clean (111) facet of Cu, reaction 2 CH3SO3* → C2H6SO3* + SO3* at a full inhibitor layer of methanesulfonic acid (bound by MeSO3H → CH3SO3* + ½ H2; 5.4 per nm²), 1.48 nm² of surface per supercell
functional: transition-state theory on r2SCAN+rVV10
remark: this method missed its lab check on layers' densities and losses; with estimated vibrations
decadic logarithm of the prefactor k_0 (in s⁻¹) for the forward step at 250 °C: 13.4
decadic logarithm of the rate constant for the forward step in s⁻¹ at 250 °C: -6.2

amorphous Si₃N₄ with 4.3 NH₂ and 4.3 NH per 100 Å² of surface, reaction C2H5S2* + H* → ethanedithiol at a full inhibitor layer of 1,2-ethanedithiol (bound by ethanedithiol + NH2* → C2H5S2* + NH3; 3.4 per nm²), 1.16 nm² of surface per supercell
functional: transition-state theory on r2SCAN+rVV10
remark: this method missed its lab check on layers' densities and losses; a lower path may exist; its edge-sharing tetrahedra may be unusually reactive; one patch of a glass that a learned potential made; the products lie above the transition state; the reference surface relaxed to a lower form; the slab has a lower form; with estimated vibrations
decadic logarithm of the prefactor k_0 (in s⁻¹) for the forward step at 250 °C: 12.4
decadic logarithm of the rate constant for the forward step in s⁻¹ at 250 °C: -9.8

OH-terminated amorphous SiO₂ (4.1 OH nm⁻²), reaction C4H10O3P* + H* → C4H10 + HO3P* at a full inhibitor layer of butylphosphonic acid (bound by BuPO3H2 + OH* → PC4H10O3* + H2O; 3.4 per nm²), 1.45 nm² of surface per supercell
functional: transition-state theory on r2SCAN+rVV10
remark: this method missed its lab check on layers' densities and losses; one patch of a glass that a learned potential made; the slab has a lower form; with estimated vibrations
decadic logarithm of the prefactor k_0 (in s⁻¹) for the forward step at 250 °C: 12.8
decadic logarithm of the rate constant for the forward step in s⁻¹ at 250 °C: -18.8

OH-terminated amorphous HfO₂ (6.7 OH nm⁻²), reaction C4H10O3P* + H* → C4H10 + HO3P* at a full inhibitor layer of butylphosphonic acid (bound by BuPO3H2 + OH* → PC4H10O3* + H2O; 3.3 per nm²), 1.19 nm² of surface per supercell
functional: transition-state theory on r2SCAN+rVV10
remark: this method missed its lab check on layers' densities and losses; one patch of a glass that a learned potential made; other bonds change too; with estimated vibrations
decadic logarithm of the prefactor k_0 (in s⁻¹) for the forward step at 250 °C: 13.8
decadic logarithm of the rate constant for the forward step in s⁻¹ at 250 °C: -20.1